First-principles data

With HSE06+D3(BJ), we obtain for Bi3S3O2 in I4/mmm (+1.5% strain applied along the [100] axis) a calculated Eg (direct) of 0.635 eV, a strain energy per atom of 1.498 meV per atom and a uniaxial stress (tension positive) of 1.611 GPa.
Calculations on Mg5SSe4 in I4/mmm (+1.5% biaxial strain in the (001) plane, other dimensions held) with GW (G0W0 from r2SCAN) yield a calculated Eg (direct) of 3.401 eV.